First-principles data

DFT-HSE06 gives Ca2Si3O8 in No. 2 a volume of 18 Å³ per atom.

DFT-r2SCAN predicts that BaSr2IF5 in P4/nmm has a volume of 21 Å³ per atom.

r2SCAN+rVV10 predicts that Hg2Br3F in No. 12 has a volume of 30 Å³ per atom.

DFT-r2SCAN gives Au2V2TaC2 in No. 194 a volume of 13 Å³ per atom.